First-principles data

When the asymmetric 33.6° grain boundary (-2 -13 5)/(-3 -3 2) (Σ33) in L12 Zr3Al is calculated with DFT (PBEsol) (remark: not checked against measurements; a lower structure may exist; may depend on the cell's size), the grain-boundary energy γ_GB is 1.02 J m⁻².